First-principles data

r²SCAN predicts that InAl2P3 (I-4m2) (+3% uniaxial strain along [001]) has a lattice constant a of 3.928 Å, a lattice constant c of 17.36 Å, a density of 3.246 g/cm³, a mean distance to the nearest neighbour of 2.412 Å, a shortest distance from P to its first shell of neighbours of 2.384 Å and a longest distance from P to its first shell of neighbours of 2.539 Å.